DFT results

Within LDA on PBEsol geometries, antisite mixing between the sublattices of molybdenum disilicide (I4/mmm) (chemical long-range order 0.90 on a scale from 0 for random to 1 for ordered) (remark: run without spin, though such a defect may be magnetic) is found to have a DOS at EF of 0.25 states/(eV atom) and an excess energy per atom over the defect-free crystal of 0.157 eV/atom.
Within DFT (PBEsol), a freestanding 0.69-nm-thick (100)-oriented thin film of cobalt (Fm-3m) (4 monolayers) (remark: a lower magnetic state may have been missed) is found to have a DOS at EF of 1.27 states/(eV atom).
Within r2SCAN meta-GGA, a freestanding 1.86-nm-thick (100)-oriented thin film of nickel monoaluminide (Pm-3m) (atomic layers: 13, termination: Al on both faces) is found to have a DOS at EF of 0.450 states/(eV atom).
A freestanding 0.42-nm-thick (110)-oriented thin film of IrAl (Pm-3m) (2 monolayers) was studied in RPBE on rescaled r2SCAN geometries, where its DOS at EF equals 0.692 states/(eV atom).
Within r2SCAN meta-GGA, a free-standing 1.84 nm thick (010) film of NiSi (Pnma) (11 atomic layers, with 3.5 O atoms/nm² adsorbed in an ordered layer on the top face) is found to have a DOS at EF per conductor atom of 0.302 states/(eV atom).
Within r2SCAN meta-GGA, a freestanding 3-nm-thick (110)-oriented thin film of iridium (Fm-3m) (22 monolayers) is found to have a DOS at EF of 0.971 states/(eV atom).
Within PBEsol + non-self-consistent spin-orbit coupling on rescaled r2SCAN geometries, a freestanding 1.71-nm-thick (0001)-oriented thin film of ruthenium (P63/mmc) (8 monolayers) is found to have a DOS at EF of 0.961 states/(eV atom).
Within RPBE on rescaled r2SCAN geometries, an unsupported Ø 1.24 nm nanowire with [0001] axial orientation, made of osmium (P63/mmc) (37 atoms per period) (remark: functionals differ widely on its moments) is found to have a DOS at EF of 1.16 states/(eV atom).
A freestanding 0.67-nm-thick (110)-oriented thin film of rhodium (Fm-3m) (5 layers of atoms, upper face decorated with ordered chlorine adatoms at an areal density of 9.8 nm⁻²) was studied in r2SCAN meta-GGA (remark: magnetic here, unlike the bulk, perhaps spuriously; functionals differ widely on its moments), where its DOS at EF per conductor atom equals 1.40 states/(eV atom).
A free-standing 0.46 nm diameter [100] nanowire of Ag (Fm-3m) (4 atoms per repeat) was studied in PBEsol + non-self-consistent spin-orbit coupling on rescaled r2SCAN geometries, where its DOS at EF equals 0.604 states/(eV atom).
Randomly located carbon interstitial defects (C_i) in tungsten disilicide (I4/mmm) (12.2 defects per 100 lattice sites) was studied in LDA on PBEsol geometries (remark: the interstitials may not be on their most stable site; a cell changed shape, which a film might not allow), where its DOS at EF equals 0.23 states/(eV atom).
A freestanding 0.78-nm-thick (111)-oriented thin film of ruthenium aluminide (Pm-3m) (thickness 9 atomic layers, two Al-terminated surfaces, plus an ordered top-side O adlayer, areal density 6.5 at./nm²) was studied in RPBE on rescaled r2SCAN geometries, where its DOS at EF per conductor atom equals 0.560 states/(eV atom).
A freestanding 1.72-nm-thick (111)-oriented thin film of zirconium nitride (Fm-3m) (atomic layers: 13, termination: Zr on both faces) was studied in RPBE on rescaled r2SCAN geometries (remark: functionals differ widely on its moments), where its DOS at EF equals 0.434 states/(eV atom).
An unsupported Ø 0.62 nm nanowire with [001] axial orientation, made of rhodium silicide (Pnma) (14 atoms per unit cell, composition Rh7Si7) was studied in PBEsol on rescaled r2SCAN geometries, where its DOS at EF equals 0.194 states/(eV atom).
Within PBEsol on rescaled r2SCAN geometries, a freestanding 0.57-nm-thick (110)-oriented thin film of copper dialuminide (I4/mcm) (atomic layers: 5, termination: Al on both faces, as-cut spacing to next Al layer: 1.35 Å, adsorbate: ordered Cl on top face, coverage: 4.9 atoms/nm²) is found to have a DOS at EF per conductor atom of 0.467 states/(eV atom).
Randomly placed P atoms on Ti sites in Ti (P63/mmc) (12.0 per 100 lattice sites) was studied in LDA on PBEsol geometries (remark: the lattice partly rebuilt itself on relaxing; a cell changed shape, which a film might not allow), where its DOS at EF equals 1.2 states/(eV atom).
A freestanding 2.45-nm-thick (111)-oriented thin film of cobalt disilicide (Fm-3m) (24-atomic-layer slab, Si-terminated on both sides, unrelaxed spacing of 0.77 Å to the subsurface Co layer) was studied in PBEsol on rescaled r2SCAN geometries, where its DOS at EF equals 0.461 states/(eV atom).
Within PBEsol on rescaled r2SCAN geometries, a free-standing 1.21 nm diameter [100] nanowire of NiSi2 (Fm-3m) (48 atoms per repeat, as Ni16Si32) is found to have a DOS at EF of 0.391 states/(eV atom).
Antisite mixing between the sublattices of titanium monosilicide (Pnma) (chemical long-range order 0.90 on a scale from 0 for random to 1 for ordered) was studied in DFT (PBEsol) (remark: run without spin, though such a defect may be magnetic), where its DOS at EF equals 0.49 states/(eV atom) and its excess energy per atom over the defect-free crystal equals 0.143 eV/atom.
A random distribution of Al on the Lu sublattice of Al2Lu (Fd-3m) (18% of Lu sites, equivalent to 5.9 per 100 total lattice sites) was studied in LDA on PBEsol geometries, where its DOS at EF equals 0.56 states/(eV atom).
Within RPBE on rescaled r2SCAN geometries, a free-standing 0.55 nm diameter [110] nanowire of Mo2N (I41/amd) (12 atoms per repeat, as Mo8N4) (remark: partly reconstructed from the ideal cut; functionals differ widely on its moments; its moments gain little, and may vanish with more k-points) is found to have a Fermi-level density of states D(EF) after broadening (EF lying in the energy gap) of 0.256 states/(eV atom).
Within DFT (PBEsol), a random distribution of Ge on the Si sublattice of titanium disilicide (Fddd) (4% of Si sites, equivalent to 2.9 per 100 total lattice sites) is found to have a DOS at EF of 0.38 states/(eV atom).
Within LDA on PBEsol geometries, antisite mixing between the sublattices of Al4Ca (I4/mmm) (chemical long-range order 0.75 on a scale from 0 for random to 1 for ordered) (remark: the lattice partly rebuilt itself on relaxing; a cell changed shape, which a film might not allow) is found to have a DOS at EF of 0.39 states/(eV atom) and an excess energy per atom over the defect-free crystal of 0.078 eV/atom.
A free-standing 0.71 nm thick (0001) film of WC (P-6m2) (5 atomic layers, both faces W-terminated) was studied in PBEsol on rescaled r2SCAN geometries, where its DOS at EF equals 0.304 states/(eV atom).
Within DFT (PBEsol), a freestanding 1.2-nm-thick (110)-oriented thin film of cobalt aluminide (Pm-3m) (6 layers of atoms, upper face decorated with ordered chlorine adatoms at an areal density of 8.9 nm⁻²) is found to have a DOS at EF per conductor atom of 0.452 states/(eV atom).
A random distribution of Ti on the Al sublattice of titanium aluminide (P4/mmm) (12% of Al sites, equivalent to 5.9 per 100 total lattice sites) was studied in r2SCAN on PBEsol geometries, where its DOS at EF equals 0.87 states/(eV atom).
Within PBEsol on rescaled r2SCAN geometries, a freestanding 0.63-nm-thick (100)-oriented thin film of molybdenum (Im-3m) (4 monolayers) (remark: functionals differ widely on its moments) is found to have a DOS at EF of 1.41 states/(eV atom).
A random distribution of Ti on the Al sublattice of titanium trialuminide (I4/mmm) (3.1 point defects per 100 sites of the D0₂₂ lattice, corresponding to 4% of the aluminum sites) was studied in DFT (PBEsol), where its DOS at EF equals 0.50 states/(eV atom).
Within LDA on PBEsol geometries, amorphous Cu65Si35 (a-Cu65Si35) (structure obtained by quenching the liquid) (remark: a learned potential made the glass) is found to have a DOS at EF of 0.27 states/(eV atom).
A freestanding 1.88-nm-thick (110)-oriented thin film of niobium (Im-3m) (8 monolayers) was studied in PBEsol on rescaled r2SCAN geometries, where its DOS at EF equals 1.32 states/(eV atom).
Within r2SCAN on PBEsol geometries, amorphous HfSi2 (a-HfSi2) (structure obtained by quenching the liquid) (remark: a learned potential made the glass) is found to have a DOS at EF of 0.37 states/(eV atom) and an energy above the Cmcm crystal of 0.303 eV/atom.
A freestanding 1.13-nm-thick (111)-oriented thin film of PtAl (P213) (16-atomic-layer slab, asymmetrically terminated, top ending in Pt and truncated 0.87 Å above the next Al layer) was studied in PBEsol on rescaled r2SCAN geometries, where its DOS at EF equals 0.262 states/(eV atom).